{"compound": "Nb6InSi", "space_group": "Pm-3, #200", "method": "PBE", "N(E) within ~0.2 eV of EF [states/eV per atom]": 1.271}
{"compound": "ZrTiC2", "space_group": "P4/mmm", "method": "PBE", "N(E) within ~0.2 eV of EF [states/eV per atom]": 0.157, "Fermi-surface average of vF [10⁵ m/s]": 5.013, "isotropically averaged Drude plasma energy [eV]": 3.271, "unscreened plasma energy in the basal plane [eV]": 3.242, "Drude plasma energy ħω_p along the c axis [eV]": 3.328, "ρ0λ averaged over transport directions [10⁻¹⁶ Ω m²]": 27.14}
{"compound": "PdCoSi2", "space_group": "P21/m, #11", "method": "PBE", "N(E) within ~0.2 eV of EF [states/eV per atom]": 0.323}
{"compound": "AgIn", "space_group": "P-6m2, #187", "system": "+0.75% uniaxial deformation along [11-20]", "method": "LDA+SOC", "N(E) within ~0.2 eV of EF [states/eV per atom]": 0.320, "Fermi-surface average of vF [10⁵ m/s]": 10.81}